DFT results

Q: What does DFT-r2SCAN give for platinum on the gallium site in IGZO in P2/m, #10 (cation-ordered phase, lowest-total-energy configuration at each defect charge) (remark: the supercell may bias an open shell's anisotropy; not checked against measurements)?
A: The lowest eigenvalue of the elastic dipole tensor in charge state 0 (positive for lattice expansion) is 2.9 eV, the intermediate principal elastic dipole component, charge 0 (sign convention: positive = expansive) is 5.7 eV and the highest principal component of the elastic dipole tensor, P_max (charge state 0, positive for expansion of the host) is 13.0 eV.

Q: What does DFT-HSE06 give for interstitial Au in beta-Si3N4 in P63/m (in the lowest form on its migration path) (remark: not checked against measurements)?
A: The lowest principal value of the force dipole tensor at defect charge q = -1, Fermi level at the top of the valence band (positive when it dilates the crystal) is 7.0 eV, the intermediate principal value of the elastic dipole tensor (positive = expansive) for charge state -1, Fermi level at the VBM is 8.8 eV and the largest elastic dipole eigenvalue at charge -1, Fermi energy at the valence-band maximum (positive if the lattice expands) is 8.8 eV.

Task: estimate the DD-r2SCAN result for arsenic on a lattice site neighboring a chlorine interstitial in c-silicon (lowest formation energy configuration for each q) (remark: the pair may not be bound).
Answer: lowest principal value of the force dipole tensor at defect charge q = +2, Fermi level at the top of the valence band (positive when it dilates the crystal) 6.4 eV, intermediate principal value of the elastic dipole tensor (positive = expansive) for charge state +2, Fermi level at the VBM 8.2 eV and largest elastic dipole eigenvalue at charge +2, Fermi energy at the valence-band maximum (positive if the lattice expands) 28.7 eV

Task: estimate the DFT-HSE06 result for germanium on the aluminum site neighboring a hydrogen interstitial in w-aluminum nitride (lowest formation energy configuration for each q) (remark: the pair may not be bound; not checked against measurements).
Answer: lowest principal value of the force dipole tensor at defect charge q = +2, Fermi level at the top of the valence band (positive when it dilates the crystal) 1.0 eV, intermediate principal value of the elastic dipole tensor (positive = expansive) for charge state +2, Fermi level at the VBM 1.0 eV and largest elastic dipole eigenvalue at charge +2, Fermi energy at the valence-band maximum (positive if the lattice expands) 21.0 eV

Q: What does DFT-HSE06 give for Ti on Hf's site next to interstitial N in monoclinic HfO2 in P21/c (in its lowest form at each charge) (remark: the supercell may bias an open shell's anisotropy; not checked against measurements)?
A: The lowest principal value of the force dipole tensor at defect charge q = +2, Fermi level at the top of the valence band (positive when it dilates the crystal) is -2.9 eV, the intermediate principal value of the elastic dipole tensor (positive = expansive) for charge state +2, Fermi level at the VBM is 0.1 eV and the largest elastic dipole eigenvalue at charge +2, Fermi energy at the valence-band maximum (positive if the lattice expands) is 3.1 eV.

Q: What does DFT-r2SCAN give for Ni on Ga's site in β-Ga2O3 in C2/m (in its lowest form at each charge) (remark: the supercell may bias an open shell's anisotropy; not checked against measurements)?
A: The lowest principal value of the force dipole tensor at defect charge q = -1, Fermi level at the top of the valence band (positive when it dilates the crystal) is 2.3 eV, the intermediate principal value of the elastic dipole tensor (positive = expansive) for charge state -1, Fermi level at the VBM is 2.8 eV and the largest elastic dipole eigenvalue at charge -1, Fermi energy at the valence-band maximum (positive if the lattice expands) is 2.9 eV.

Task: estimate the DFT-HSE06 result for boron on the silicon site neighboring phosphorus on the silicon site in α-quartz silica (lowest formation energy configuration for each q) (remark: not checked against measurements).
Answer: lowest eigenvalue of the elastic dipole tensor in charge state 0 (positive for lattice expansion) -6.3 eV, intermediate principal elastic dipole component, charge 0 (sign convention: positive = expansive) -4.6 eV and highest principal component of the elastic dipole tensor, P_max (charge state 0, positive for expansion of the host) 1.8 eV

Task: estimate the DFT-r2SCAN result for interstitial Pt in 4H-SiC in P63mc (in its lowest form at each charge) (remark: not checked against measurements).
Answer: lowest principal value of the force dipole tensor at defect charge q = +2, Fermi level at the top of the valence band (positive when it dilates the crystal) 22.2 eV, intermediate principal value of the elastic dipole tensor (positive = expansive) for charge state +2, Fermi level at the VBM 34.2 eV and largest elastic dipole eigenvalue at charge +2, Fermi energy at the valence-band maximum (positive if the lattice expands) 35.8 eV

Q: What does DFT-r2SCAN give for a lithium interstitial in α-gallium nitride (lowest formation energy configuration for each q) (remark: not checked against measurements)?
A: The lowest principal value of the force dipole tensor at defect charge q = +1, Fermi level at the top of the valence band (positive when it dilates the crystal) is 4.3 eV, the intermediate principal value of the elastic dipole tensor (positive = expansive) for charge state +1, Fermi level at the VBM is 7.6 eV and the largest elastic dipole eigenvalue at charge +1, Fermi energy at the valence-band maximum (positive if the lattice expands) is 7.6 eV.

Task: estimate the DFT-HSE06 result for ruthenium on the zirconium site in monoclinic zirconia (lowest formation energy configuration for each q) (remark: the supercell may bias an open shell's anisotropy; not checked against measurements).
Answer: lowest principal value of the force dipole tensor at defect charge q = +1, Fermi level at the top of the valence band (positive when it dilates the crystal) -13.6 eV, intermediate principal value of the elastic dipole tensor (positive = expansive) for charge state +1, Fermi level at the VBM -2.8 eV and largest elastic dipole eigenvalue at charge +1, Fermi energy at the valence-band maximum (positive if the lattice expands) 4.3 eV

Q: What does DD-r2SCAN give for hafnium on the yttrium site in cubic yttrium oxide (lowest formation energy configuration for each q) (remark: not checked against measurements)?
A: The lowest principal value of the force dipole tensor at defect charge q = -1, Fermi level at the top of the valence band (positive when it dilates the crystal) is -4.9 eV, the intermediate principal value of the elastic dipole tensor (positive = expansive) for charge state -1, Fermi level at the VBM is 0.0 eV and the largest elastic dipole eigenvalue at charge -1, Fermi energy at the valence-band maximum (positive if the lattice expands) is 2.3 eV.

Q: What does DFT-r2SCAN give for aluminum on the hafnium site neighboring an oxygen vacancy in ordered Hf0.5Zr0.5O2 in Pc, #7 (ordered alloy, ground-state structure in each charge state) (remark: the supercell may bias an open shell's anisotropy; not checked against measurements)?
A: The lowest eigenvalue of the elastic dipole tensor in charge state 0 (positive for lattice expansion) is -16.1 eV, the intermediate principal elastic dipole component, charge 0 (sign convention: positive = expansive) is -10.6 eV and the highest principal component of the elastic dipole tensor, P_max (charge state 0, positive for expansion of the host) is -1.7 eV.

Task: estimate the DD-r2SCAN result for nitrogen on the oxygen site in theta-alumina (lowest formation energy configuration for each q) (remark: not checked against measurements).
Answer: lowest principal value of the force dipole tensor at defect charge q = -1, Fermi level at the top of the valence band (positive when it dilates the crystal) 3.6 eV, intermediate principal value of the elastic dipole tensor (positive = expansive) for charge state -1, Fermi level at the VBM 4.8 eV and largest elastic dipole eigenvalue at charge -1, Fermi energy at the valence-band maximum (positive if the lattice expands) 5.8 eV

Task: estimate the DFT-r2SCAN result for nitrogen on the oxygen site neighboring nitrogen on the oxygen site in bixbyite indium oxide in Ia-3, #206 (lowest formation energy configuration for each q) (remark: the supercell may bias an open shell's anisotropy; not checked against measurements).
Answer: lowest principal value of the force dipole tensor at defect charge q = +2, Fermi level at the top of the valence band (positive when it dilates the crystal) 3.3 eV, intermediate principal value of the elastic dipole tensor (positive = expansive) for charge state +2, Fermi level at the VBM 7.9 eV and largest elastic dipole eigenvalue at charge +2, Fermi energy at the valence-band maximum (positive if the lattice expands) 13.3 eV

Task: estimate the DFT-r2SCAN result for yttrium on the molybdenum site in alpha-molybdenum disilicide in I4/mmm, #139 (remark: not checked against measurements).
Answer: minimum principal component of the elastic dipole tensor (positive = expansive) 17.2 eV, intermediate eigenvalue of the elastic dipole tensor (positive for lattice expansion) 17.2 eV and maximum eigenvalue of the elastic dipole tensor Pij (positive = expansive) 25.9 eV

Task: estimate the DFT-HSE06 result for phosphorus on the germanium site neighboring antimony on the silicon site in zinc-blende Si0.5Ge0.5 (ordered alloy, ground-state structure in each charge state) (remark: not checked against measurements).
Answer: lowest principal value of the force dipole tensor at defect charge q = +1, Fermi level at the top of the valence band (positive when it dilates the crystal) 2.4 eV, intermediate principal value of the elastic dipole tensor (positive = expansive) for charge state +1, Fermi level at the VBM 2.4 eV and largest elastic dipole eigenvalue at charge +1, Fermi energy at the valence-band maximum (positive if the lattice expands) 10.8 eV

Q: What does DFT-HSE06 give for an argon interstitial in diamond (carbon) (in the most stable geometry along its diffusion pathway) (remark: the same calculation in r2SCAN missed its lab check)?
A: The lowest eigenvalue of the elastic dipole tensor in charge state 0 (positive for lattice expansion) is 19.8 eV, the intermediate principal elastic dipole component, charge 0 (sign convention: positive = expansive) is 66.2 eV and the highest principal component of the elastic dipole tensor, P_max (charge state 0, positive for expansion of the host) is 69.4 eV.

Task: estimate the DFT-r2SCAN result for aluminum on the tin site neighboring fluorine on the oxygen site in cassiterite (tin dioxide) (lowest formation energy configuration for each q) (remark: not checked against measurements).
Answer: lowest eigenvalue of the elastic dipole tensor in charge state 0 (positive for lattice expansion) -15.8 eV, intermediate principal elastic dipole component, charge 0 (sign convention: positive = expansive) -12.9 eV and highest principal component of the elastic dipole tensor, P_max (charge state 0, positive for expansion of the host) -0.6 eV

Task: estimate the DFT-r2SCAN result for nitrogen on the oxygen site neighboring nitrogen on the oxygen site in hexagonal lanthanum oxide (lowest formation energy configuration for each q) (remark: the supercell may bias an open shell's anisotropy; not checked against measurements).
Answer: lowest principal value of the force dipole tensor at defect charge q = +3, Fermi level at the top of the valence band (positive when it dilates the crystal) 4.0 eV, intermediate principal value of the elastic dipole tensor (positive = expansive) for charge state +3, Fermi level at the VBM 4.6 eV and largest elastic dipole eigenvalue at charge +3, Fermi energy at the valence-band maximum (positive if the lattice expands) 16.9 eV

Q: What does DFT-r2SCAN give for nitrogen on the oxygen site neighboring a hydrogen interstitial in wurtzite zinc oxide (lowest formation energy configuration for each q) (remark: not checked against measurements)?
A: The lowest eigenvalue of the elastic dipole tensor in charge state 0 (positive for lattice expansion) is -0.3 eV, the intermediate principal elastic dipole component, charge 0 (sign convention: positive = expansive) is 3.7 eV and the highest principal component of the elastic dipole tensor, P_max (charge state 0, positive for expansion of the host) is 4.4 eV.

Q: What does DFT-r2SCAN give for an oxygen-on-nitrogen antisite defect neighboring a nitrogen vacancy in sinoite (disilicon dinitride oxide) (lowest formation energy configuration for each q) (remark: not checked against measurements)?
A: The lowest principal value of the force dipole tensor at defect charge q = -2, Fermi level at the top of the valence band (positive when it dilates the crystal) is -11.3 eV, the intermediate principal value of the elastic dipole tensor (positive = expansive) for charge state -2, Fermi level at the VBM is 8.4 eV and the largest elastic dipole eigenvalue at charge -2, Fermi energy at the valence-band maximum (positive if the lattice expands) is 24.6 eV.